Crystal, Space group, System, Method, Remark, Result
La6Ag5Al (010) surface, "Cmmm, No. 65", film 8.0 angstroms in thickness, optPBE-vdW, doubtful: it includes the strain energy of another functional's geometry, γ_surf 0.83 J/m²
Hf2TaSe6, -, "neutral missing hafnium atom (v_Hf) in a sheet, 27-atom supercell, referenced to the pure elements", DFT-LDA, doubtful: it includes the strain energy of another functional's geometry, formation energy 5.37 eV